First-principles data

AuO<sub>2</sub>V (#166), FM by HSE06 → theoretical band gap E<sub>g</sub> 0.00 eV